Relaxed structures from a DFT study of randomly placed S atoms on Al sites in NiAl (Pm-3m); 6.1 per 100 lattice sites, or 12% of the Al sites

They can include metastable forms, forms that only their symmetry keeps from distorting, and reference structures, such as a clean host or a free molecule. Many lattices were held, and may come from another functional. Learned potentials proposed many of the starting structures, and made any amorphous part.

A periodic cell (93 Al, 106 Ni and 13 S atoms), relaxed in PBEsol with the lattice free:
212
Lattice="0.0312 -11.516 5.7699 2.862 -5.7362 -11.4807 14.3649 2.8452 2.8955" pbc="T T T"
S 4.62 -7.466 -10.028
Ni 2.89 -8.601 -8.619
Ni 5.728 -5.82 -8.612
Ni 8.635 -5.76 -8.61
Ni 11.494 -5.777 -8.565
Ni 2.767 -5.666 -8.57
Ni 5.707 -8.554 -8.459
Al 4.324 -10.078 -7.198
Al 7.152 -4.36 -7.173
Al 4.309 -4.323 -7.169
Al 7.173 -10.024 -7.05
Al 10.115 -10.009 -7.097
Al 7.222 -7.183 -7.121
Al 10.046 -7.188 -7.129
Al 12.946 -7.198 -7.134
Al 4.25 -7.142 -7.122
Al 15.784 -4.365 -7.137
Al 10.036 -4.342 -7.149
Al 12.944 -4.337 -7.14
S 4.254 -13.034 -6.811
Ni 5.731 -14.421 -5.754
Ni 2.902 -11.514 -5.75
Ni 5.719 -5.793 -5.754
Ni 2.848 -2.897 -5.758
Ni 11.514 -2.92 -5.751
Ni 5.712 -2.846 -5.786
Ni 2.874 -14.424 -5.694
Ni 5.69 -11.519 -5.745
Ni 8.661 -11.526 -5.738
Ni 2.892 -8.621 -5.718
Ni 5.7 -8.61 -5.712
Ni 8.641 -8.635 -5.679
Ni 11.529 -8.606 -5.685
Ni 14.366 -8.633 -5.689
Ni 17.168 -8.615 -5.708
Ni 11.511 -5.764 -5.714
Ni 14.36 -5.776 -5.694
Ni 2.832 -5.72 -5.73
Ni 8.614 -5.729 -5.667
Ni 8.582 -2.919 -5.74
Ni 14.357 -2.899 -5.704
Ni 11.553 -11.44 -5.628
Al 10.123 -1.471 -4.367
Al 4.386 -15.859 -4.252
Al 7.196 -15.873 -4.287
S 7.613 -12.953 -4.288
Al 10.183 -12.965 -4.271
Al 4.306 -10.068 -4.29
Al 7.166 -10.082 -4.291
Al 15.774 -10.088 -4.267
Al 10.08 -10.046 -4.286
Al 7.179 -7.219 -4.304
Al 10.081 -7.194 -4.262
Al 12.944 -7.196 -4.256
Al 15.823 -7.186 -4.264
Al 4.308 -7.143 -4.29
Al 1.416 -4.314 -4.29
Al 4.299 -4.321 -4.335
Al 10.142 -4.317 -4.27
Al 12.95 -4.323 -4.27
Al 15.799 -4.343 -4.269
Al 12.931 -1.451 -4.306
Al 4.34 -12.973 -4.198
Al 12.948 -12.924 -4.202
Al 12.944 -10.064 -4.226
Al 15.743 -1.446 -4.23
S 7.535 -4.125 -3.949
Ni 2.834 -14.427 -2.876
Ni 8.622 -14.438 -2.852
Ni 17.144 -14.357 -2.853
Ni 2.868 -11.516 -2.872
Ni 2.896 -8.577 -2.864
Ni 5.732 -8.616 -2.891
Ni 8.611 -8.623 -2.869
Ni 8.627 -5.765 -2.869
Ni 2.843 -5.746 -2.872
Ni 5.853 -5.675 -2.911
Ni 2.846 -2.884 -2.87
Ni 5.761 -2.922 -2.922
Ni 5.758 -14.447 -2.818
Ni 11.531 -14.432 -2.807
Ni 14.388 -14.39 -2.795
Ni 5.697 -11.474 -2.822
Ni 8.686 -11.49 -2.806
Ni 11.457 -11.467 -2.763
Ni 14.372 -11.49 -2.819
Ni 11.537 -8.615 -2.845
Ni 14.394 -8.622 -2.835
Ni 11.525 -5.76 -2.826
Ni 14.373 -5.78 -2.833
Ni 11.528 -2.894 -2.847
Ni 14.354 -2.912 -2.825
Ni 8.84 -2.792 -2.662
S 9.798 -1.026 -1.692
Al 7.18 -12.968 -1.49
Al 7.136 -10.042 -1.458
Al 4.381 -7.118 -1.494
Al 4.306 -4.303 -1.494
Al 4.34 -1.47 -1.478
Al 1.372 -1.415 -1.495
Al 10.072 -13.058 -1.394
S 16.037 -13.052 -1.396
Al 4.294 -12.988 -1.443
Al 12.942 -12.945 -1.375
Al 4.28 -10.063 -1.446
Al 12.986 -10.051 -1.381
Al 15.797 -10.054 -1.382
Al 1.489 -10.046 -1.433
Al 1.432 -7.176 -1.42
Al 7.201 -7.196 -1.431
Al 10.079 -7.188 -1.42
Al 12.938 -7.219 -1.381
Al 15.828 -7.208 -1.402
Al 10.14 -4.352 -1.36
Al 1.436 -4.336 -1.422
Al 7.247 -4.282 -1.364
Al 12.948 -4.344 -1.386
Al 15.797 -4.342 -1.399
Al 7.129 -1.489 -1.357
Al 12.937 -1.501 -1.379
S 9.976 -10.253 -1.296
Ni 5.733 -11.505 -0.058
Ni 5.72 -8.644 -0.06
Ni 2.964 -8.523 -0.093
Ni 5.812 -5.679 -0.061
Ni 2.818 -2.807 -0.142
Ni 2.912 -11.574 -0.046
Ni 8.601 -11.563 0.01
Ni 11.494 -11.479 0.009
Ni 8.685 -8.687 -0.011
Ni 2.905 -5.775 0.006
Ni 8.649 -5.76 0.014
Ni 14.376 -5.801 0.039
Ni 8.716 -2.87 0.015
Ni 2.871 -0.107 0.047
Ni 5.755 -0.06 0.032
Ni 11.496 -0.074 0.029
Ni 14.355 -0.034 0.015
Ni 14.356 -11.49 0.072
Ni 11.507 -8.662 0.073
Ni 14.392 -8.619 0.067
Ni 11.524 -5.789 0.065
Ni 11.565 -2.955 0.101
Ni 5.709 -2.925 0.06
Ni 14.369 -2.915 0.059
Ni 8.679 -0.082 0.084
S 6.995 -12.752 1.222
Al 7.148 -7.211 1.336
Al 1.465 -12.982 1.443
Al 4.263 -12.976 1.448
Al 4.326 -10.125 1.412
Al 7.153 -9.989 1.396
Al 10.062 -7.201 1.443
Al 1.421 -4.336 1.42
Al 7.326 -4.293 1.445
Al 7.198 1.384 1.446
Al 12.903 1.405 1.431
Al 10.045 -10.133 1.526
Al 12.946 -10.076 1.513
Al 15.797 -10.099 1.484
Al 12.94 -7.233 1.502
Al 1.358 -7.122 1.497
S 4.719 -4.444 1.459
Al 10.087 -4.35 1.487
Al 12.967 -4.378 1.501
Al 4.377 -1.47 1.47
Al 7.234 -1.47 1.469
Al 10.113 -1.491 1.497
Al 12.942 -1.45 1.471
Al 10.108 1.371 1.538
S 1.199 -10.038 1.579
S 3.742 -7.348 1.603
Ni 8.385 -11.713 2.623
Ni 3.087 -5.477 2.712
Ni 8.596 -8.601 2.806
Ni 5.804 -11.564 2.855
Ni 11.598 -11.604 2.925
Ni 2.925 -11.55 2.901
Ni 14.36 -11.539 2.941
Ni 2.914 -8.859 2.942
Ni 11.468 -8.657 2.936
Ni 8.588 -5.811 2.889
Ni 11.493 -5.784 2.912
Ni 5.767 -2.925 2.885
Ni 8.663 -2.88 2.917
Ni 11.529 -2.922 2.921
Ni 14.345 -2.905 2.903
Ni 11.521 -0.047 2.925
Ni 14.369 -0.005 2.898
Ni 5.791 -8.765 2.968
Ni 14.427 -8.607 2.961
Ni 14.43 -5.817 2.96
Ni 5.811 -5.624 2.968
S 6.949 -7.173 3.991
S 9.931 -9.57 4.33
Al 4.241 -7.201 4.269
Al 12.858 -7.2 4.348
Al 10.064 -4.32 4.343
Al 12.942 -1.467 4.348
Al 1.467 -10.189 4.399
Al 4.344 -10.179 4.37
Al 7.233 -10.172 4.351
Al 12.958 -10.117 4.354
Al 10.012 -7.108 4.381
Al 12.922 -4.351 4.359
Ni 5.756 -8.676 5.742
Ni 11.464 -8.688 5.75
Ni 14.353 -8.642 5.737
Ni 11.48 -5.766 5.795
Ni 14.371 -5.802 5.792
Ni 8.737 -8.749 5.947
Al 12.892 -7.23 7.175

A periodic cell (93 Al, 106 Ni and 13 S atoms), relaxed in PBEsol with the lattice free:
212
Lattice="-2.8896 5.7225 -11.4715 2.8813 -11.4854 -5.7539 -14.4429 -2.8762 -0.0086" pbc="T T T"
Ni -0.024 -5.759 -17.212
Al -13.031 -7.174 -15.802
Al -10.155 -7.176 -15.786
Al -7.347 -7.241 -15.786
Al -1.431 -4.355 -15.764
Al -4.314 -7.229 -15.7
Al -7.29 -4.374 -15.717
Al -4.331 -4.411 -15.655
Ni -0.024 -5.785 -14.369
Ni -8.693 -2.838 -14.354
Ni -11.631 -8.535 -14.273
Ni -11.616 -5.767 -14.302
Ni -8.694 -5.791 -14.303
Ni -5.862 -5.764 -14.281
Ni -2.847 -5.771 -14.293
Ni -14.442 -5.743 -14.342
Ni -2.757 -3 -14.259
Ni -14.463 -2.807 -14.333
Ni -11.497 -2.781 -14.258
Ni -8.731 -8.582 -14.236
Ni -5.911 -2.994 -14.247
S -7.191 -7.292 -13.185
S -3.945 -1.488 -13.163
Al -13.035 -10.091 -12.929
Al -10.168 -10.075 -12.904
Al -10.111 -7.173 -12.87
Al -4.295 -7.169 -12.852
Al -1.412 -7.168 -12.872
Al -10.124 -4.367 -12.907
Al -4.354 -4.344 -12.885
Al -1.399 -4.338 -12.874
Al -13.006 -4.229 -12.927
S -9.994 -1.706 -12.931
Al -7.242 -1.461 -12.88
Al -15.838 -1.374 -12.876
Al -13.023 -1.385 -12.877
Al -1.335 -1.425 -12.893
Al -7.28 -4.331 -12.825
Al -4.123 1.574 -12.805
S -12.816 -7.146 -12.677
Ni -7.847 0.897 -12.344
Ni -11.638 -8.668 -11.509
Ni -5.734 -8.676 -11.461
Ni -2.871 -8.612 -11.464
Ni 0.005 -8.615 -11.486
Ni -14.388 -5.745 -11.474
Ni -11.638 -5.654 -11.499
Ni -14.423 -2.839 -11.454
Ni -11.535 -2.799 -11.512
Ni -2.927 -2.837 -11.525
Ni -2.931 -0.092 -11.526
Ni -11.626 2.858 -11.533
Ni -8.758 -8.732 -11.425
Ni -5.743 -5.705 -11.434
Ni -2.886 -5.709 -11.444
Ni 0.036 -5.701 -11.449
Ni -8.755 -2.903 -11.397
Ni -5.822 -2.869 -11.448
Ni -14.448 0.04 -11.403
Ni -5.717 0.069 -11.378
Ni -14.479 2.906 -11.437
Ni -5.732 2.863 -11.402
Ni -2.852 2.976 -11.394
Ni -8.776 -5.626 -11.348
Ni -8.802 2.923 -11.321
Ni -11.559 0.134 -11.242
S -9.429 0.834 -10.732
S -9.769 -7.197 -10.156
Al -10.226 -10.11 -10.053
Al -7.215 -10.078 -10.086
Al -4.273 -10.109 -10.058
Al -7.151 -7.181 -10.087
Al -4.317 -7.164 -10.054
Al -1.426 -7.147 -10.061
Al -7.224 -1.408 -10.075
Al -1.435 -1.441 -10.054
Al -1.463 1.435 -10.052
Al -13.022 -10.055 -10.038
Al -13.009 -4.264 -10.02
Al -10.211 -4.266 -9.975
Al -7.222 -4.294 -10.023
Al -4.331 -4.281 -10.04
Al -1.442 -4.273 -10.039
Al -13.009 -1.42 -10.016
Al -4.354 -1.447 -10.026
Al -4.286 1.442 -9.997
Al -15.865 1.468 -10
Al -7.129 1.488 -9.966
Al -4.352 4.321 -10.019
Al -12.981 -7.147 -9.949
Al -10.17 -1.461 -9.94
Al -13.034 1.516 -9.914
Ni -8.772 -8.572 -8.696
Ni -5.731 -8.617 -8.685
Ni 0.025 -8.583 -8.653
Ni -2.872 -8.548 -8.704
Ni -11.618 -11.517 -8.602
Ni -8.742 -11.507 -8.648
Ni -5.739 -11.518 -8.613
Ni -11.626 -8.636 -8.563
Ni -8.718 -5.771 -8.632
Ni -5.789 -5.735 -8.618
Ni -2.88 -5.711 -8.587
Ni 0.004 -5.718 -8.595
Ni -14.474 -2.86 -8.616
Ni -5.789 -2.878 -8.61
Ni -2.88 -2.861 -8.617
Ni -8.657 -2.82 -8.637
Ni -0.026 -2.841 -8.578
Ni -14.472 -0.023 -8.591
Ni -11.617 -0.006 -8.55
Ni -8.664 0.029 -8.612
Ni -5.802 -0.016 -8.613
Ni -2.869 -0.017 -8.629
Ni -2.891 2.862 -8.593
Ni -11.64 -5.668 -8.525
Ni -11.623 -2.849 -8.535
Ni -8.627 2.894 -8.487
Ni -5.738 2.907 -8.517
S -7.822 -10.012 -7.284
Al -1.434 -7.2 -7.269
Al -10.157 -12.928 -7.173
S -1.746 -10.602 -7.219
Al -10.272 -10.057 -7.179
S -4.884 -10.001 -7.174
Al -10.191 -7.158 -7.167
Al -7.252 -7.154 -7.223
Al 1.398 -7.174 -7.16
Al -4.343 -7.139 -7.224
Al -10.128 -4.273 -7.192
Al -7.247 -4.308 -7.201
Al -4.34 -4.29 -7.191
Al -1.441 -4.268 -7.161
Al -13.044 -1.421 -7.154
Al -10.127 -1.411 -7.163
Al -7.228 -1.434 -7.188
Al -4.327 -1.432 -7.219
Al -1.471 -1.435 -7.153
Al -10.137 1.392 -7.174
Al -4.325 1.408 -7.159
Al -1.48 1.413 -7.166
Al 1.406 -10.006 -7.127
Al -13.035 -7.168 -7.139
Al -13.045 -4.273 -7.15
Al -7.19 1.412 -7.147
Ni -3.206 -9.061 -6.155
Ni -5.776 -11.514 -5.769
Ni -8.703 -11.442 -5.76
Ni -0.107 -11.44 -5.76
Ni -5.832 -8.612 -5.754
Ni -5.78 -5.781 -5.766
Ni -8.732 -5.727 -5.794
Ni -2.868 -5.674 -5.823
Ni -11.593 -2.824 -5.75
Ni -8.686 -2.85 -5.783
Ni -11.591 -11.472 -5.713
Ni -11.58 -8.611 -5.723
Ni -8.709 -8.644 -5.75
Ni -0.006 -5.753 -5.724
Ni -11.591 -5.711 -5.744
Ni -14.484 -2.855 -5.733
Ni -5.775 -2.881 -5.746
Ni -2.917 -2.853 -5.651
Ni 0.004 -2.811 -5.723
Ni -5.76 -0.051 -5.745
Ni -14.51 -0.03 -5.744
Ni -11.597 0.004 -5.711
Ni -8.657 -0.004 -5.738
Ni -2.889 -0.013 -5.744
Ni 0.117 -8.527 -5.591
Ni -2.886 -11.602 -5.546
S -1.842 -7.85 -4.943
Al -4.428 -7.26 -4.372
Al -7.312 -7.184 -4.422
Al -7.262 -4.311 -4.387
Al -10.167 -4.249 -4.374
Al -7.253 -10.075 -4.262
Al -10.124 -10.015 -4.258
Al -10.135 -7.183 -4.333
Al -12.999 -7.137 -4.31
Al -4.345 -4.483 -4.327
Al -13.015 -4.266 -4.292
Al -1.388 -4.272 -4.321
S -4.438 -1.787 -4.311
Al -7.305 -1.477 -4.315
Al -13.057 -1.443 -4.3
Al -10.131 -1.415 -4.305
Al -1.456 -1.389 -4.255
Al -1.481 1.413 -4.275
Al -4.302 1.464 -4.329
Al 1.478 -7.127 -4.235
Ni -2.372 -6.38 -3.462
Ni -5.565 -0.266 -3.129
Ni -5.986 -5.83 -2.968
Ni -8.759 -5.678 -3.021
Ni -11.544 -5.713 -2.914
Ni -8.734 -2.873 -2.862
Ni -5.74 -2.949 -2.903
Ni -11.602 -2.808 -2.916
Ni -2.951 -2.825 -2.881
Ni 0.004 -2.824 -2.877
Ni 0.088 -5.628 -2.818
Ni -14.485 -2.866 -2.823
Ni -2.92 0.081 -2.734
S -3.238 -4.945 -2.08
Al -7.214 -4.296 -1.562
Al -7.19 -1.467 -1.466
S -9.719 -4.489 -1.384
Al -12.967 -4.269 -1.436
Al -10.162 -1.44 -1.436
Al -1.469 -1.408 -1.401
Al -4.386 -1.633 -1.294

A periodic cell (93 Al, 106 Ni and 13 S atoms), relaxed in PBEsol with the lattice free:
212
Lattice="0.004 -5.7348 11.5317 -8.6204 8.5973 5.7603 -11.4776 -8.583 -2.8775" pbc="T T T"
Al -12.972 -7.223 -1.474
Al -10.085 -7.075 -1.48
Ni -14.426 -5.629 -0.092
Ni -11.401 -8.493 -0.039
Ni -8.557 -5.74 -0.012
Ni -5.734 -2.79 0.032
Ni -11.514 -5.763 0.056
Ni -8.688 -2.899 0.053
Al -10.089 -1.45 1.418
Al -7.264 -1.461 1.43
Al -12.922 -1.433 1.429
Al -4.347 1.4 1.42
S -12.587 -7.396 1.474
Al -9.94 -7.16 1.46
Al -12.938 -4.271 1.53
Al -10.053 -4.323 1.455
Al -15.795 -4.192 1.457
Al -7.183 -4.244 1.464
Al -4.293 -4.184 1.511
Al -4.328 -1.37 1.479
Al -1.354 -1.374 1.473
Ni -11.531 -5.8 2.819
Ni -2.752 -2.809 2.843
Ni -5.903 -0.011 2.81
Ni -8.718 2.931 2.842
Ni -8.585 -8.598 2.916
Ni -8.598 -5.727 2.903
Ni -5.732 -5.671 2.881
Ni -14.355 -2.859 2.906
Ni -11.486 -2.854 2.895
Ni -8.672 -2.873 2.893
Ni -17.208 -2.839 2.924
Ni -5.778 -2.785 2.943
Ni -14.344 -0.048 2.863
Ni -11.491 0.01 2.873
Ni -8.675 0.01 2.875
Ni -2.843 0.007 2.894
Ni -5.706 2.84 2.913
Ni -11.436 -8.577 2.956
Ni -14.399 -5.685 2.962
Ni -17.147 -0.026 2.952
Al -10.04 -10.031 4.334
Al -10.029 -7.153 4.342
Al -7.159 -7.138 4.322
Al -15.801 -4.289 4.345
Al -12.9 -4.313 4.342
Al -10.084 -4.329 4.31
Al -7.199 -4.278 4.326
Al -4.324 -4.246 4.268
Al -12.922 -1.448 4.335
Al -10.1 -1.418 4.328
Al -7.332 -1.395 4.324
S -4.747 -1.224 4.252
Al -12.971 1.341 4.34
S -16.067 1.422 4.253
Al -10.089 1.439 4.341
Al -7.268 1.455 4.296
S -4.137 1.821 4.298
S -13.102 3.853 4.346
Al -7.18 4.289 4.324
Al -12.914 -10.037 4.407
Al -12.915 -7.149 4.381
Al -15.753 -1.469 4.361
Al -18.653 -1.412 4.356
Al -10.043 4.358 4.388
S -1.828 -1.844 4.655
Ni -14.356 -8.575 5.746
Ni -5.714 -5.679 5.733
Ni -8.672 -2.857 5.74
Ni -0.041 -2.804 5.693
Ni -5.766 -2.742 5.652
Ni -17.172 0.065 5.735
Ni -5.707 2.811 5.682
Ni -11.432 -11.477 5.813
Ni -11.447 -8.587 5.782
Ni -8.609 -8.596 5.767
Ni -14.358 -5.711 5.769
Ni -11.468 -5.745 5.805
Ni -8.618 -5.707 5.763
Ni -17.234 -2.862 5.767
Ni -14.328 -2.886 5.783
Ni -11.481 -2.883 5.771
Ni -14.326 -0.052 5.828
Ni -11.502 0.001 5.783
Ni -8.662 0.033 5.792
Ni -5.812 -0.021 5.799
Ni -2.798 0.033 5.801
Ni -11.542 2.932 5.751
Ni -8.63 2.873 5.752
Ni -8.585 5.735 5.78
Ni -14.295 2.969 5.93
Ni -11.447 5.848 5.915
Ni -3.006 -3.097 6.029
Al -4.289 -7.245 7.103
Al -7.157 -7.131 7.124
Al -7.181 -4.213 7.141
Al -12.94 -9.996 7.192
Al -12.919 -7.163 7.219
Al -10.015 -7.156 7.226
Al -15.798 -7.143 7.185
Al -15.792 -4.281 7.205
Al -12.909 -4.308 7.222
Al -10.026 -4.317 7.225
Al -12.914 -1.456 7.222
Al -18.633 -1.39 7.181
Al -15.793 -1.434 7.208
Al -10.063 -1.428 7.203
Al -7.212 -1.425 7.201
Al -4.33 -1.425 7.234
Al -15.743 1.444 7.247
Al -12.93 1.424 7.228
Al -4.326 1.41 7.225
Al -10.089 1.468 7.187
Al -7.176 1.459 7.177
Al -10.042 4.307 7.204
Al -7.169 4.29 7.186
Al -10.024 -10.019 7.283
S -3.937 -4.703 7.265
Al -1.353 -4.328 7.272
Ni -5.639 -5.54 8.418
Ni -11.446 -8.561 8.617
Ni -14.418 -8.546 8.593
Ni -17.21 -5.709 8.636
Ni -14.379 -5.715 8.633
Ni -11.463 -2.884 8.641
Ni -8.62 -2.862 8.628
Ni -17.231 -2.845 8.615
Ni -11.498 -0.005 8.631
Ni -8.61 0.045 8.613
Ni -5.765 -0.005 8.633
Ni -11.52 2.894 8.632
Ni -8.604 2.867 8.606
Ni -5.747 2.878 8.641
Ni -8.459 -11.393 8.733
Ni -8.556 -8.544 8.661
Ni -5.799 -8.503 8.661
Ni -8.546 -5.78 8.714
Ni -11.468 -5.743 8.655
Ni -14.352 -2.871 8.657
Ni -2.902 -2.926 8.662
Ni -5.807 -2.809 8.693
Ni -14.37 -0.038 8.665
Ni -8.599 5.721 8.658
Ni -11.65 -11.293 8.8
Ni -2.951 -5.718 8.911
S -6.792 -6.774 9.837
S -3.758 -7.558 9.89
Al -18.651 -4.257 9.98
Al -10.03 -1.413 10.025
Al -12.941 1.416 10.049
Al -10.076 1.443 10.012
Al -7.162 1.47 10.044
Al -9.997 -10.009 10.09
Al -15.773 -7.153 10.083
Al -12.924 -7.158 10.056
Al -10.06 -7.191 10.111
Al -15.786 -4.28 10.078
Al -12.918 -4.299 10.077
Al -10.036 -4.308 10.073
Al -7.206 -4.197 10.111
Al -15.814 -1.461 10.1
Al -12.912 -1.447 10.069
Al -7.209 -1.41 10.09
Al -4.318 -1.434 10.076
Al -10.033 4.236 10.059
Al -7.193 4.289 10.072
Al -7.165 -9.936 10.155
Al -1.433 -4.262 10.154
Al -4.376 -4.238 10.197
S -12.899 -10.2 10.366
Ni -11.483 -0.011 11.449
Ni -8.57 0.093 11.404
Ni -11.539 2.897 11.371
Ni -14.329 -8.616 11.503
Ni -11.521 -8.647 11.522
Ni -8.604 -5.752 11.486
Ni -2.914 -5.771 11.512
Ni -17.214 -5.705 11.525
Ni -14.354 -5.735 11.505
Ni -11.502 -5.72 11.503
Ni -14.34 -2.85 11.535
Ni -11.457 -2.873 11.499
Ni -14.389 -0.014 11.481
Ni -5.756 0.009 11.481
Ni -5.861 -5.722 11.604
Ni -17.275 -2.883 11.566
Ni -8.687 -2.809 11.592
Ni -5.786 -2.834 11.565
Ni -2.878 -2.822 11.568
Ni -8.651 2.845 11.559
S -18.677 -4.412 12.672
Al -15.739 -4.289 12.947
Al -12.954 -1.387 12.913
Al -4.376 -1.388 12.934
Al -7.069 1.418 12.939
Al -15.761 -7.157 12.955
Al -10.066 -4.389 12.95
Al -12.926 -4.33 12.954
Al -7.238 -4.255 12.982
S -10.268 -1.728 13.008
Al -15.8 -1.395 12.961
Al -7.175 -1.408 12.988
S -9.614 1.298 12.966
Ni -11.207 0.028 14.1
Ni -14.305 -2.792 14.29
Ni -20.019 -5.669 14.423
Ni -5.755 0.008 14.423
Ni -8.58 2.824 14.384
Ni -11.521 -2.858 14.467
Ni -8.539 0.07 14.515
Al -7.104 1.409 15.912
Al -9.936 1.458 15.942
